Computed values

formula  theory  remark  result
amorphous Si56H35O9 at 1.844 g/cm³  DFT (r2SCAN)  a learned potential made the glass  static k value 8.322
amorphous Ge35Se49Te16  DFT (r2SCAN)  a learned potential made the glass  static k value 12.951
amorphous Si36.5Al5.9O9.2N48.4  DFT (r2SCAN)  a learned potential made the glass  static k value 8.485
amorphous Al22.3Sc8.5Si7.7O61.5  DFT (r2SCAN)  a learned potential made the glass  static k value 8.405
amorphous Al23.7Hf8.3Ti3.8La1.9O62.4  DFT (r2SCAN)  a learned potential made the glass  static k value 13.349
amorphous Si20.1Al11.2Ca5.9O62.8  DFT (r2SCAN)  a learned potential made the glass  static k value 6.499
amorphous Ge21As18Te47Se14  DFT (r2SCAN)  a learned potential made the glass  static k value 17.229
amorphous Al24.4Ti7.3Si4.2Zn2.3O61.8  DFT (r2SCAN)  a learned potential made the glass  static k value 10.498
amorphous Sb17Sn5Se78  r2SCAN+rVV10  a learned potential made the glass  ε_static 14.3
amorphous Al71Hf18Si11 oxide  DFT (r2SCAN)  a learned potential made the glass  static k value 9.118
amorphous In16.4Zn15.5Ga11.2O56.9  DFT (r2SCAN)  a learned potential made the glass  static k value 13.883
amorphous Pb48Te52 oxide  DFT (r2SCAN)  a learned potential made the glass  static k value 19.785
amorphous La23.9Ti13.4O62.7  DFT (r2SCAN)  a learned potential made the glass  static k value 22.375
amorphous Si21.1Al10Mg5.9O63  DFT (r2SCAN)  a learned potential made the glass  static k value 5.893
amorphous Hf26.4Ti4.3Ta2.3O67.1  DFT (r2SCAN)  a learned potential made the glass  static k value 19.837
amorphous Hf30.8La3O66.2  DFT (r2SCAN)  a learned potential made the glass  static k value 20.235
amorphous InGeSe (atomic ratio In:Ge:Se = 5:36:59)  DFT (r2SCAN)  a learned potential made the glass  static k value 13.694
amorphous Hf19.9Si8.2La6.2O65.6  DFT (r2SCAN)  a learned potential made the glass  static k value 16.042
amorphous Zn21Sn19.4O59.7  DFT (r2SCAN)  a learned potential made the glass  static k value 13.979
amorphous Hf20.9Sr11Al6.1O62  DFT (r2SCAN)  a learned potential made the glass  static k value 14.666
amorphous Si51N49 at 2.488 g/cm³  DFT (r2SCAN)  a learned potential made the glass  static k value 10.100
amorphous Hf35.7Zr2.3O34.1N27.9  DFT (r2SCAN)  a learned potential made the glass  static k value 25.205
amorphous Si17.7Ge11.6Al4.8O65.9  DFT (r2SCAN)  a learned potential made the glass  static k value 4.986
amorphous Si20.4Al11.1Zn5.6O63  DFT (r2SCAN)  a learned potential made the glass  static k value 6.058